DFT results

- IrCrTa2 (P4/mmm): RPA@r2SCAN formation enthalpy -0.3 eV/atom
- Heusler AlRu2Ta (Fm-3m): hybrid DFT (HSE06) (remark: doubtful: it includes the strain energy of another functional's geometry) formation enthalpy -1.0 eV/atom
- AuLaCa2Ba (P4/mmm): optB88-vdW (remark: doubtful: it includes the strain energy of another functional's geometry) formation enthalpy -0.3 eV/atom
- ZrHfSb (C2/c): hybrid DFT (HSE06) formation enthalpy -0.7 eV/atom
- Sr3Ra3S2O4 (P-1): DFT (r2SCAN) formation enthalpy -2.5 eV/atom
- germania (I4/m): DFT (LDA) (remark: doubtful: it includes the strain energy of another functional's geometry) formation enthalpy -1.9 eV/atom; vs measured: GeO2 (phase not stated): formation enthalpy = -580 kJ/mol (298 K)
- Mo2IrSi3 (P4/mmm): hybrid DFT (HSE06) (remark: doubtful: it includes the strain energy of another functional's geometry) formation enthalpy -0.2 eV/atom
- ordered Hg0.25Zn0.75S0.5Te0.5 (R3m): vdW-DF3-opt2 formation enthalpy -0.4 eV/atom
- TiAs2O6F2 (P-3m1): DFT (PBEsol) (remark: doubtful: it includes the strain energy of another functional's geometry) formation enthalpy -1.9 eV/atom
- TaPtCu4 (F-43m): hybrid DFT (HSE06) formation enthalpy -0.2 eV/atom
- AlB3Sb3As (Pm): optB88-vdW formation enthalpy 0.3 eV/atom
- InGa5N6 (P3m1): DFT (r2SCAN) formation enthalpy -0.5 eV/atom
- Ga3P2As (P63mc): PET-MAD-S 1.6+D3(BJ) (machine-learned potential) formation enthalpy -0.5 eV/atom
- Y2ScIn3Se6 (C2/m): DFT (PBEsol) (remark: doubtful: it relaxed to a cell whose proportions differ from the given one's by over 8%) formation enthalpy -1.3 eV/atom
- ordered Mg0.5Cd0.25Zn0.25O (I-42m): DFT (r2SCAN) formation enthalpy -2.1 eV/atom
- NbZr2LuO8 (I-4): hybrid DFT (HSE06) formation enthalpy -3.4 eV/atom